Simulation summary

Lu2In2Hf3O12 (P1)
functional: PBE
net spin moment: 0.00 μB/atom